Q: What does the study of a defect (r2SCAN+rVV10, against HSE06's band edges) give for an iron dopant on a gallium site in AgGaTeS (Cc)?
A: The E_f(defect) at E_F = (E_V + E_C)/2 for the most favorable chemical potentials is 0.49 eV.

Task: estimate the a learned potential, harmonic, on a structure that the potential relaxed and DFT didn't result for wurtzite-stannite Cu2HgSiS4 (element: Hg).
Answer: frequency of the softest zone-centre optic mode with a machine-learning interatomic potential (negative when imaginary) 34 cm⁻¹, highest zone-centre mode wavenumber from an ML force field neglecting LO/TO splitting 544 cm⁻¹, lowest phonon frequency at cell-doubling wavevectors from a machine-learning potential (negative if imaginary) 33 cm⁻¹, MLIP minimum phonon frequency ω_min (negative if imaginary, otherwise 0) 0 cm⁻¹, phonon ω_max (MLIP) 561 cm⁻¹ and mean phonon frequency ⟨ω⟩ (MLIP) 228 cm⁻¹

Q: What does G0W0 with spin-orbit coupling give for ZnIn2SiN4 (I-42m)?
A: The computed band gap E_g is 2.22 eV.

Q: What does HSEsol give for CdGa2SnP4 (I-42m)?
A: The atomic volume is 22.2 Å^3/atom.

Q: What does a fit to the RPA's screening (on r2SCAN's bands) give for CaSc2O4 (Pnma)?
A: The screening parameter is 1.46 Å⁻¹.

Q: What does DFT-PBEsol give for TaCo3Ga2 (P-3m1)?
A: The shear modulus μ is 89 GPa and the modulus of elasticity is 235 GPa.

Task: estimate the DFT-r2SCAN result for Zr5GeSb3 (P63/mcm).
Answer: ΔH_f -0.89 eV per atom

Q: What does r2SCAN+rVV10 give for Tl2TiO3 (Pnma)?
A: The computed band gap E_g is 2.37 eV.

Q: What does DFT-r2SCAN give for a neutral missing cobalt atom in Fe2Co3Si (P-3m1)?
A: The net moment change per monovacancy (ΔM_vac) is -2.47 μB.

Task: estimate the r2SCAN+rVV10 result for Li2TcF6 (P-31m).
Answer: ΔH_f -2.87 eV per atom

Task: estimate the DFT-r2SCAN result for AgVF6 (C2/m).
Answer: net magnetization 0.00 μB/atom

Task: estimate the DFT-HSE06 result for K2C2O4 (Pbam).
Answer: computed band gap E_g 4.38 eV

Q: What does RPBE give for a (0 0 1)-oriented Cu3Ag4 surface (I4/mmm) (remark: relaxed again to a volume 10% larger than its try's)?
A: The CO adsorption energy using the revised PBE functional of Hammer, Hansen and Nørskov is -0.02 eV, the COOH adsorption energy using the revised PBE functional of Hammer, Hansen and Nørskov is 0.37 eV and the E_ads(CO) − E_ads(COOH) (RPBE) is -0.39 eV.

Q: What does r2SCAN+rVV10 give for ScAgSn (Ima2)?
A: The ΔH_f is -0.51 eV per atom.

Q: What does r2SCAN+rVV10 give for Ti6ON5 (C2/m)?
A: The crystallographic density D_x is 5.44 g/cm3, the energy relative to competing phases is 4 meV/atom, the energy of cohesion is 6.86 eV per atom and the N(E_F) is 0.49 per eV per atom.

Task: estimate the DFT-r2SCAN result for PbSn(BO3)2 (R-3).
Answer: K_0 122 GPa

Task: estimate the DFT-r2SCAN result for Hf3MnCo8 (R3m).
Answer: elongation ratio of the Wulff shape 1, equilibrium crystal shape (ECS) flatness 1.01, Wulff area ratio A_{hkl}/A_total for the dominant form 29 %, surface energy weighted by Wulff facet area fractions 2.55 J m-2, E_f of a 5 nm nanoparticle -0.009 eV per atom and equilibrium crystal shape (ECS) sphericity Ψ 0.98

Q: What does r2SCAN+U give for LuWO4 (P2/c)?
A: The computed smallest direct band-gap energy E_g,dir is 1.60 eV.

Task: estimate the the RPA on formation and cohesion (on r2SCAN's orbitals) result for TiRh2Cu (P4/mmm) (remark: from hcp Ti).
Answer: formation energy from exact exchange plus RPA correlation (EXX+RPA) -0.52 eV per atom

Task: estimate the DFT-HSE06 result for Fe2Ge3O8 (P63mc).
Answer: computed smallest direct band-gap energy E_g,dir 1.94 eV, crystallographic density D_x 5.52 g/cm3 and energy relative to competing phases 52 meV/atom

Q: What does the study of doping limits (r2SCAN, against HSE06's band edges) give for Zn2VN3 (Cmc21)?
A: The depth of the n-type pinning level below the bottom of the conduction band is -0.44 eV, the p-type doping limit above the VBM is 1.07 eV and the max(n-type doping limit below CBM, p-type doping limit above VBM) is 1.07 eV.

Q: What does r2SCAN+rVV10 give for ThPt2 (I4/mmm)?
A: The ΔH_f is -1.30 eV per atom.

Q: What does r2SCAN+rVV10 give for AuInSe2 (R-3m)?
A: The atomic volume is 27.1 Å^3/atom.

Task: estimate the HSE06 with spin-orbit coupling where it matters, over all directions result for Ba3Lu4O9 (R3).
Answer: average electron effective mass 0.51 m_e